Computed values

LDA run on hexagonal TiAl(11-20) surface in P-6m2, hexagonal, 7.2 Å thick film finished: D(E) averaged from about 0.2 eV below to about 0.2 eV above EF = 0.979 states/eV per atom
PW91 run on TaWGe2Si2, (100) surface slab, ca. 8 Å thick, in the ordered crystal's own setting, outermost Ge sites occupied by Pt finished: D(E) averaged from about 0.2 eV below to about 0.2 eV above EF = 0.671 states/eV per atom
r²SCAN run on monoclinic Sr2LaTaAs4(100) surface in C2/m, monoclinic, 14.3 Å thick film (remark: doubtful) finished: D(E) averaged from about 0.2 eV below to about 0.2 eV above EF = 0.246 states/eV per atom
GGA-PBE run on HfC, (001) surface slab, approximately 12 Å thick finished: D(E) averaged from about 0.2 eV below to about 0.2 eV above EF = 0.144 states/eV per atom
GGA-PBE run on tetragonal LaAu2Si2(100) surface in I4/mmm, tetragonal, 8.8 Å thick film finished: D(E) averaged from about 0.2 eV below to about 0.2 eV above EF = 0.530 states/eV per atom
GGA-PBE run on TiPtSi2 in Pmn21, (100) surface, 4.0 Å film finished: D(E) averaged from about 0.2 eV below to about 0.2 eV above EF = 0.633 states/eV per atom
rev-vdW-DF2 run on FeB-type HfSi(010) surface in Pnma, orthorhombic, 5.6 Å thick film finished: D(E) averaged from about 0.2 eV below to about 0.2 eV above EF = 0.359 states/eV per atom
r²SCAN run on tetragonal PtNiSi(100) surface in I-4m2, tetragonal, 3.9 Å thick film finished: D(E) averaged from about 0.2 eV below to about 0.2 eV above EF = 0.485 states/eV per atom
GGA-PBEsol run on beta-Co(001) surface, 5.2 Å thick film finished: D(E) averaged from about 0.2 eV below to about 0.2 eV above EF = 1.520 states/eV per atom, spin polarisation in the vicinity of the Fermi level = -79.14 %, maximum site-projected spin moment = 1.827 μ_B
r²SCAN run on rhombohedral Mn3Fe4(0001) surface in R-3m, rhombohedral, 5.6 Å thick film finished: D(E) averaged from about 0.2 eV below to about 0.2 eV above EF = 0.767 states/eV per atom, spin polarisation in the vicinity of the Fermi level = -35.51 %, maximum site-projected spin moment = 3.288 μ_B
LDA run on orthorhombic MoGeSi in Fdd2, orthorhombic finished: D(E) averaged from about 0.2 eV below to about 0.2 eV above EF = 0.288 states/eV per atom
GGA-PBE run on monoclinic Pd2HgCoO4 in C2/m, monoclinic finished: D(E) averaged from about 0.2 eV below to about 0.2 eV above EF = 0.437 states/eV per atom
GGA-PBE run on W(111) surface, 7.3 Å thick film finished: D(E) averaged from about 0.2 eV below to about 0.2 eV above EF = 0.913 states/eV per atom
GGA-PBE run on PdNiSi2 in Pmn21 finished: D(E) averaged from about 0.2 eV below to about 0.2 eV above EF = 0.293 states/eV per atom
PBE+D3(BJ) run on trigonal ZrSeTe in P3m1, trigonal finished: D(E) averaged from about 0.2 eV below to about 0.2 eV above EF = 0.258 states/eV per atom, average electron speed at the Fermi level = 4.199 10⁵ m/s
GGA-PBEsol run on trigonal NbWCN(11-20) surface in P3m1, trigonal, 7.3 Å thick film finished: D(E) averaged from about 0.2 eV below to about 0.2 eV above EF = 0.574 states/eV per atom
r²SCAN run on hexagonal Mn3Ir in P63/mmc, hexagonal finished: D(E) averaged from about 0.2 eV below to about 0.2 eV above EF = 1.080 states/eV per atom
rev-vdW-DF2 run on alpha-TiO finished: D(E) averaged from about 0.2 eV below to about 0.2 eV above EF = 0.390 states/eV per atom
optB86b-vdW run on alpha-MoGe2(100) surface, 9.5 Å thick film finished: D(E) averaged from about 0.2 eV below to about 0.2 eV above EF = 0.589 states/eV per atom
GGA-PBEsol run on CrB-type BaPb(001) surface, 12.0 Å thick film finished: D(E) averaged from about 0.2 eV below to about 0.2 eV above EF = 0.687 states/eV per atom
GGA-PBE run on hexagonal TaNbN2(11-20) surface in P-6m2, hexagonal, 4.4 Å thick film finished: D(E) averaged from about 0.2 eV below to about 0.2 eV above EF = 0.716 states/eV per atom
r²SCAN run on hexagonal Ti2Ga in P63/mmc, hexagonal finished: D(E) averaged from about 0.2 eV below to about 0.2 eV above EF = 1.052 states/eV per atom
GGA-PBE run on L11 NiCu in R-3m, (11-20) surface, 3.7 Å film finished: D(E) averaged from about 0.2 eV below to about 0.2 eV above EF = 1.605 states/eV per atom
AM05 run on orthorhombic PtPdSi2 in Pmn21, orthorhombic finished: D(E) averaged from about 0.2 eV below to about 0.2 eV above EF = 0.230 states/eV per atom
r²SCAN run on orthorhombic HfGe2(001) surface in Cmcm, orthorhombic, 3.7 Å thick film finished: D(E) averaged from about 0.2 eV below to about 0.2 eV above EF = 0.716 states/eV per atom
GGA-PBEsol run on triclinic Li9Al4(110) surface in P-1, triclinic, 8.7 Å thick film finished: D(E) averaged from about 0.2 eV below to about 0.2 eV above EF = 0.438 states/eV per atom
LDA run on ZrPt, (001) film, about 8 Å thick, with Al for the outermost Pt finished: D(E) averaged from about 0.2 eV below to about 0.2 eV above EF = 0.947 states/eV per atom
r²SCAN run on epsilon-Ti2N(100) surface in P42/mnm, tetragonal, 19.8 Å thick film finished: D(E) averaged from about 0.2 eV below to about 0.2 eV above EF = 0.631 states/eV per atom
GGA-PBEsol run on orthorhombic PdAuSn8 in C222, orthorhombic finished: D(E) averaged from about 0.2 eV below to about 0.2 eV above EF = 0.412 states/eV per atom
BLYP run on Mo(111) surface, 4.5 Å thick film (remark: doubtful) finished: D(E) averaged from about 0.2 eV below to about 0.2 eV above EF = 0.718 states/eV per atom
PBE+D4 run on trigonal InGaNSb in P3m1, trigonal finished: D(E) averaged from about 0.2 eV below to about 0.2 eV above EF = 0.213 states/eV per atom
r²SCAN+SOC run on monoclinic TaMo3Se8 in Cm, monoclinic, two-dimensional (2D) nanosheet, layer number N = 1 finished: D(E) averaged from about 0.2 eV below to about 0.2 eV above EF = 0.337 states/eV per atom